DFT results

Crystal, System, Theory, Remark, Shortest distance from the molecule's H to the surface's N [Å], Net Bader charge of the adsorbed molecule [e]
AlN(0001) with 75% of the surface Al atoms bearing NH2 and 25% bearing NH3, "trichloro(cyclopentadienyl)hafnium adsorbed, slab cell with a surface area of 1.00 nm²", r²SCAN+rVV10, the polar slab has an unscreened field, 2.43, -0.02